Calculated properties

Q: What does DFT (r2SCAN) give for Na2Mo3O10 (Fmm2)?
A: The magnetic moment per atom is 0.0 μB/atom.

Task: estimate the DFT (r2SCAN) result for half-Heusler MnPtSb.
Answer: mass density 10.30 g cm⁻³, energy above the lowest-energy combination of other phases -40 meV per atom, energy of cohesion 4.43 eV/atom and DOS(E$_{F}$) 0.30 per eV per atom
Experimentally, MnPtSb (F-43m) has a density of 10.38 g/cm³ (C1b, slowly cooled from 850 C, ordered).

Task: estimate the DFT (r2SCAN) result for trigonal Lu$_{2}$NSeF (P3m1).
Answer: formation enthalpy -2.6 eV/atom

Q: What does optB86b-vdW give for hexagonal SnO (P6$_{3}$cm)?
A: The magnetic moment per atom is 0.0 μB/atom.